Sc4CuAuC2 [P-6m2]; DFT-r2SCAN; mean interband ε2 from 800 to 2500 nm 18
hexagonal BaLaPt8B2 [P6/mmm, No. 191]; DFT-r2SCAN; mean interband ε2 from 800 to 2500 nm 37
orthorhombic Ca2Co2SiC [Immm, No. 71]; DFT-r2SCAN; mean interband ε2 from 800 to 2500 nm 17
HfMn2Ge2 [I4/mmm]; DFT-r2SCAN; mean interband ε2 from 800 to 2500 nm 30
tetragonal MgPd4Au3 [I4/mmm, No. 139]; DFT-r2SCAN; mean interband ε2 from 800 to 2500 nm 43
hexagonal Ta4SiC2P [P-6m2, No. 187]; DFT-r2SCAN; mean interband ε2 from 800 to 2500 nm 34
orthorhombic LaZnSi [Pmmm, No. 47]; DFT-r2SCAN; mean interband ε2 from 800 to 2500 nm 19
tetragonal Ru2RhPt [P4mm, No. 99]; DFT-r2SCAN; mean interband ε2 from 800 to 2500 nm 91